Task: estimate the r2SCAN molecular dynamics result for one impact of a neutral 25 eV Cl atom on bare (0001) face of Ru (launched straight down at a 0 K slab, toward a spot 0.1 Å from the highest Ru atom, on a line 0.10 Å from a top Ru and 1.48 Å from another Ru 2.0 Å below the top, depths counted down from the highest host atom, negative values lying above it) (remark: one trajectory, not a mean).
Answer: total kinetic energy of the slab atoms after 704 fs 5.02 eV

Task: estimate the ωB97M-V/SMD//B3LYP-D4 result for the aqueous cleavage of the Si-H bond of SiH-H on an edge of a ten-atom cage cut from silicon and capped with H, as on a (100) face (a cluster model of silicon) by water (helped by H3PO4) (3 further explicit waters, etchant at 1 mol/L, direct path with no adduct) (remark: this method missed its lab check).
Answer: electronic energy of the pre-reaction complex with respect to the separated reactants -33.1 kJ mol⁻¹, electronic energy of the transition state with respect to the isolated reactants, Si-O bond forming while Si-H breaks with transfer of 4 H 86.9 kJ mol⁻¹ and electronic energy change from the isolated reactants to the product complex -53.4 kJ mol⁻¹

Task: estimate the DFT (r2SCAN) result for an O atom (bonded to 1 Ga and 2 Zn; 3.73 Å from the defect) at an O vacancy (charge 0; the missing O was bonded to 2 Ga and 1 Zn; nearest metals Ga at 1.6 Å, Zn at 1.8 Å, Ga at 2.3 Å, Ga at 2.5 Å and Zn at 3.4 Å) in amorphous gallium-zinc oxide (2:1 Ga:Zn) (remark: such values missed their lab check; a learned potential made the glass).
Answer: ¹⁷O QCC (C_Q) 4.09 MHz and EFG tensor asymmetry 0.52

Task: estimate the DFT-PBEsol result for the band of the O-H stretch of hydrogen-bonded OH bonded to two Hf (one mode per cell) at the reacting site after the step O-H* + O-MoO2Cl* → (O)2MoO2* + HCl (earlier: MoO2Cl2 binds at O-H and loses Cl as HCl) on hydroxylated m-HfO2(001) with 7.6 bridging OH/nm² (slab model with a cell area of 1.1 nm²) (remark: such values missed their lab check in r2SCAN+rVV10; the product may have lower forms).
Answer: harmonic vibrational wavenumber ν̃ 2551 1/cm